## tetragonal ordered Hf0.5Zr0.5O2 (I41/a)
PET-OMat-S+D3(BJ) (machine-learned potential) results
V/N: 11.2 Å^3/atom

## trigonal MgCd2Te3 (P3m1)
SevenNet-0 (machine-learned potential) results
V/N: 35.7 Å^3/atom

## cubic Mo6IrNi (Pm-3)
DFT-PBE results
V/N: 15.1 Å^3/atom

## orthorhombic NbWMo2S8 (Pmm2)
PBE+D3(BJ) results
V/N: 17.5 Å^3/atom